Calculated properties

1. TiSn4S9Se (P1), neutral S vacancy (site 5 of 9), 30-atom cell: rVV10 mean radial displacement of the defect's first coordination shell (positive outward) 0.282 angstrom, largest displacement of a host atom 0.520 angstrom
2. TaPdCu4 (F-43m), neutral Cu vacancy, 24-atom cell: DFT (r2SCAN) mean radial displacement of the defect's first coordination shell (positive outward) -0.132 angstrom, largest displacement of a host atom 0.158 angstrom
3. BaCa<sub>3</sub>Al<sub>8</sub> (P3m1, no. 156), neutral Ca vacancy (next to 12 Al and 4 Ca), 36 atoms per supercell: DFT (r2SCAN) mean radial displacement of the defect's first coordination shell (positive outward) -0.025 angstrom, largest displacement of a host atom 0.336 angstrom
4. ScMo<sub>2</sub>Fe<sub>9</sub> (R-3m, no. 166), neutral Fe vacancy (7-fold site), 36 atoms per supercell: DFT (PBEsol) mean radial displacement of the defect's first coordination shell (positive outward) -0.110 angstrom, largest displacement of a host atom 0.258 angstrom
5. Ga<sub>4</sub>Al<sub>4</sub>Se<sub>7</sub>S (P3m1, no. 156), neutral Ga vacancy (site 4 of 4), 48 atoms per supercell: r2SCAN+D3(BJ) mean radial displacement of the defect's first coordination shell (positive outward) -0.691 angstrom, largest displacement of a host atom 2.312 angstrom
6. Ni6Zn2Ge (P-62m), neutral Ge-on-Ni antisite (12-fold site), 27-atom cell: DFT (r2SCAN) mean radial displacement of the defect's first coordination shell (positive outward) 0.010 angstrom, largest displacement of a host atom 0.189 angstrom
7. Mo4Cr5 (I4/mmm), neutral Cr vacancy (14-fold site), 27-atom cell: DFT (r2SCAN) mean radial displacement of the defect's first coordination shell (positive outward) 0.006 angstrom, largest displacement of a host atom 0.089 angstrom
8. Zr3Co2PdAl3 (P31m), neutral Al-on-Zr antisite, 27-atom cell: DFT (r2SCAN) mean radial displacement of the defect's first coordination shell (positive outward) -0.057 angstrom, largest displacement of a host atom 0.218 angstrom
9. InGaAlP<sub>3</sub> (Pm, no. 6), neutral In-on-Al antisite (site 2 of 2), 24 atoms per supercell: DFT (r2SCAN) mean radial displacement of the defect's first coordination shell (positive outward) 0.121 angstrom, largest displacement of a host atom 0.138 angstrom
10. SnGeTe<sub>2</sub> (Cm, no. 8), neutral Sn-on-Ge antisite (site 3 of 4), 48 atoms per supercell: hybrid DFT (HSE06) mean radial displacement of the defect's first coordination shell (positive outward) 0.089 angstrom, largest displacement of a host atom 0.119 angstrom
11. TaNi6Cu5 (P2/m), neutral Cu vacancy (next to 3 Cu, 8 Ni and 1 Ta), 24-atom cell: DFT (r2SCAN) mean radial displacement of the defect's first coordination shell (positive outward) -0.026 angstrom, largest displacement of a host atom 0.111 angstrom
12. In<sub>2</sub>Ga<sub>3</sub>Al<sub>3</sub>N<sub>8</sub> (Cm, no. 8), neutral N vacancy (site 1 of 8), 32 atoms per supercell: DFT (r2SCAN) mean radial displacement of the defect's first coordination shell (positive outward) -0.044 angstrom, largest displacement of a host atom 0.141 angstrom
13. Ti<sub>2</sub>Ru<sub>2</sub>NiAl (P3m1, no. 156), neutral Ru vacancy (next to 3 Al, 3 Ni, 3 Ru and 5 Ti), 36 atoms per supercell: DFT (r2SCAN) mean radial displacement of the defect's first coordination shell (positive outward) -0.021 angstrom, largest displacement of a host atom 0.141 angstrom
14. W3RhB3 (Cmcm), neutral B vacancy (next to 2 B), 42-atom cell: DFT (r2SCAN) mean radial displacement of the defect's first coordination shell (positive outward) -0.038 angstrom, largest displacement of a host atom 0.059 angstrom
15. Y<sub>3</sub>AsTe<sub>2</sub> (P-3m1, no. 164), neutral As vacancy, 54 atoms per supercell: DFT (r2SCAN) mean radial displacement of the defect's first coordination shell (positive outward) 0.013 angstrom, largest displacement of a host atom 0.028 angstrom
16. MgRh<sub>6</sub>SiAs<sub>3</sub> (P-6m2, no. 187), neutral Mg-on-As antisite, 33 atoms per supercell: DFT (r2SCAN) mean radial displacement of the defect's first coordination shell (positive outward) 0.079 angstrom, largest displacement of a host atom 0.100 angstrom
17. LaRuGe<sub>3</sub> (I4mm, no. 107), neutral Ge vacancy (6-fold site), 25 atoms per supercell: DFT (r2SCAN) mean radial displacement of the defect's first coordination shell (positive outward) -0.003 angstrom, largest displacement of a host atom 0.096 angstrom
18. Mg<sub>3</sub>Cd<sub>2</sub>HgTe<sub>6</sub> (Cm, no. 8), neutral Mg-on-Cd antisite (site 2 of 2), 36 atoms per supercell: hybrid DFT (HSE06) mean radial displacement of the defect's first coordination shell (positive outward) -0.037 angstrom, largest displacement of a host atom 0.041 angstrom
19. AcCoOsO<sub>6</sub> (P312, no. 149), neutral O vacancy, 27 atoms per supercell: DFT (r2SCAN) (remark: doubtful) mean radial displacement of the defect's first coordination shell (positive outward) -0.016 angstrom, largest displacement of a host atom 0.437 angstrom
20. AgCu<sub>5</sub>P (P4/mmm, no. 123), neutral Cu vacancy (12-fold site), 28 atoms per supercell: DFT (r2SCAN) mean radial displacement of the defect's first coordination shell (positive outward) -0.001 angstrom, largest displacement of a host atom 0.077 angstrom
21. Pd3AuP8 (R-3), neutral P vacancy (next to 1 Au, 1 P and 2 Pd), 24-atom cell: DFT (r2SCAN) mean radial displacement of the defect's first coordination shell (positive outward) -0.064 angstrom, largest displacement of a host atom 0.313 angstrom
22. KFeAgF6 (C2), neutral F vacancy (site 3 of 3), 27-atom cell: hybrid DFT (HSE06) mean radial displacement of the defect's first coordination shell (positive outward) 0.187 angstrom, largest displacement of a host atom 0.759 angstrom
23. LaZnSi (I-4m2, no. 119), neutral Zn vacancy, 30 atoms per supercell: DFT (r2SCAN) mean radial displacement of the defect's first coordination shell (positive outward) 0.060 angstrom, largest displacement of a host atom 0.105 angstrom
24. Ga<sub>6</sub>AlAs<sub>7</sub> (C2, no. 5), neutral Ga-on-As antisite (site 1 of 4), 56 atoms per supercell: DFT (r2SCAN) mean radial displacement of the defect's first coordination shell (positive outward) -0.013 angstrom, largest displacement of a host atom 0.079 angstrom